We ran DFT-HSE06 on PtCu (P213) and found that its theoretical E_g is 0.00 eV.